First-principles data

Formula	Case	Method	Remark	Result
freestanding (001)-oriented monoclinic Hf0.5Zr0.5O2 (P21/c) thin film with a thickness of 6 cation layers	Hf and Zr in alternate planes, at -3% biaxial strain, bare	r2SCAN on r2SCAN+rVV10 geometries	not checked against measurements	surface energy (mean of both faces, relative to the equally strained crystal) 1.51 J/m²; energy relative to the bulk monoclinic (P21/c) phase without strain 487.4 meV per cation; energy of the equally strained crystal that it was cut from relative to the bulk monoclinic (P21/c) phase without strain 94.4 meV per cation; magnitude of the difference between its faces' vacuum levels 0.11 eV
substrate-free HfO2 film with a thickness of 8 cation layers, cut parallel to the (001) plane of the polar Pca21 crystal	polar axis c, with 2 H2O taken up on each face and 1 × (H⁺ taken off on the positive face and H⁺ added on the negative face) per 26 Å² cell	r2SCAN+rVV10	not checked against measurements	surface energy (mean of both faces, relative to the crystal and free H2O at 0 K) -0.18 J/m²; energy relative to the bulk monoclinic (P21/c) phase and free H2O at 0 K 8.2 meV per cation; energy of the crystal that it was cut from relative to the bulk monoclinic (P21/c) phase 44.8 meV per cation
a free-standing (111) film of 5 cation layers cut from polar orthorhombic (Pca21) ZrO2	polar axis c, with 1 × (OH⁻ added on the positive face and H⁺ added on the negative face) per 46 Å² cell	one-shot HSE06 on r2SCAN+rVV10 orbitals and geometries	not checked against measurements	surface energy (mean of both faces, relative to the crystal and free H2O at 0 K) 0.92 J/m²; energy relative to the bulk monoclinic (P21/c) phase and free H2O at 0 K 323.9 meV per cation; energy of the crystal that it was cut from relative to the bulk monoclinic (P21/c) phase 62.4 meV per cation; energy change from the bare film (per pair of charges put on the faces, taking up H2O, negative if favorable) -1.882 eV
a free-standing (112) film of 6 cation layers cut from anatase (I41/amd) TiO2	with 1 HF taken up on each face per 29 Å² cell	one-shot HSE06 on r2SCAN+rVV10 orbitals and geometries	not checked against measurements	surface energy (mean of both faces, relative to the crystal and free HF at 0 K) 0.07 J/m²; energy change from the bare film (per HF taken up, negative if favorable) -1.430 eV